Simulation summary

ScGaN2 (space group R-3m), +2% biaxial strain in the (0001) plane
functional: PET-OMAD-S (machine-learned potential)
ΔE vs. the undeformed cell: 12.24 meV atom⁻¹
mean in-plane stress (negative in compression): 9.119 GPa